Computed values

Calculations on the reaction HfH(cyclo[CCHCHCHCH])(Cp)* → Hf(cyclo[CCHCHCHCH])(Cp)* + H* on Hf/N-terminated HfN(100) with rev-vdW-DF2 yield a dTS(Hf-H), breaking bond of 3.48 Å, an abs(ν_imag) at the TS, rigid slab of 373 cm^-1, a q_ads(TS), net Bader charge of -0.94 e and a ZPE(TS) − ZPE(reactant state) of -0.09 eV.